Calculated properties

crystal, symmetry, system, experiment, method, remark, result
tetragonal VTiO4, #119, -, -, DFT-LDA, -, DOS within ~0.2 eV of E_F 0.565 states/eV per atom; spin polarization near the Fermi level 86.08 %; largest single-site spin moment (m_max) 0.833 μ_B
monoclinic PtTi3Si4, #6, "biaxially strained by +2% in the (001) plane, cell otherwise fixed", -, revTPSS, -, DOS within ~0.2 eV of E_F 0.645 states/eV per atom
monoclinic NiPt2IrSi4, #6, -, -, r²SCAN, -, DOS within ~0.2 eV of E_F 0.234 states/eV per atom
tetragonal NiMn3N, #123, uniaxial strain ∥ [110]: +1%, -, GGA-PBE, -, DOS within ~0.2 eV of E_F 0.831 states/eV per atom; spin polarization near the Fermi level 57.46 %; largest single-site spin moment (m_max) 3.017 μ_B
hexagonal TeN2, #194, fixed WN2 cell, -, GGA-PBEsol, -, DOS within ~0.2 eV of E_F 0.281 states/eV per atom
CuGaS2, R-3m, -1.5% biaxial strain in the (0001) plane, -, r²SCAN, -, DOS within ~0.2 eV of E_F 0.289 states/eV per atom; mean Fermi velocity ⟨v_F⟩ 3.847 10⁵ m/s; strain-induced change in total energy 4.791 meV atom⁻¹; average of the two in-plane principal stresses (tension taken as positive) -3.103 GPa
monoclinic Te, #12, -, -, r2SCAN+D3(BJ), doubtful: it relaxed to a cell whose proportions differ from the given one's by over 8%, DOS within ~0.2 eV of E_F 0.151 states/eV per atom; mean Fermi velocity ⟨v_F⟩ 5.660 10⁵ m/s; E − E(P3121) 56.03 meV atom⁻¹
hexagonal RhRu3, #187, "biaxial ε_∥ = -1.5%, (0001) plane", -, WC, -, DOS within ~0.2 eV of E_F 0.882 states/eV per atom; mean Fermi velocity ⟨v_F⟩ 5.311 10⁵ m/s
hexagonal TiSiC2, #187, -, -, rev-vdW-DF2, -, DOS within ~0.2 eV of E_F 0.108 states/eV per atom; G_Hill 52.45 GPa; Young's modulus E in the Hill approximation 142.1 GPa; C11 341.8 GPa; C12 300.4 GPa; C13 52.07 GPa
tetragonal Cu3PTe4, #121, "biaxial ε_∥ = -1%, (100) plane", -, WC, -, DOS within ~0.2 eV of E_F 0.242 states/eV per atom
PbGe, F-43m, -, -, LDA (VWN), -, DOS within ~0.2 eV of E_F 0.176 states/eV per atom; mean Fermi velocity ⟨v_F⟩ 8.418 10⁵ m/s
orthorhombic NiCoGeSi, #26, uniaxial strain ∥ [100]: +3%, -, GGA-PBEsol, -, DOS within ~0.2 eV of E_F 0.318 states/eV per atom; strain-induced change in total energy 1.979 meV atom⁻¹; uniaxial tensile stress (negative in compression) 1.219 GPa
cubic Cd3ScC, #221, -, -, GGA-PBE, -, DOS within ~0.2 eV of E_F 0.487 states/eV per atom
hexagonal Pd5La, #191, "biaxial ε_∥ = +1.5%, (0001) plane", -, SCAN, -, DOS within ~0.2 eV of E_F 0.798 states/eV per atom; average of the two in-plane principal stresses (tension taken as positive) 2.810 GPa
GeSi4C4Sn, P3m1, at 6 GPa, -, GGA-PBE, -, DOS within ~0.2 eV of E_F 0.188 states/eV per atom
simple cubic Sn, -, -, "Sn (body-centred tetragonal, I41/amd): Young's modulus 55 GPa; Sn (β (tetragonal), I41/amd): shear modulus 20.6 GPa", GGA-PBEsol, -, DOS within ~0.2 eV of E_F 0.554 states/eV per atom; mean Fermi velocity ⟨v_F⟩ 13.36 10⁵ m/s; G_Hill 15.00 GPa; Young's modulus E in the Hill approximation 41.27 GPa; C11 125.6 GPa; C12 20.52 GPa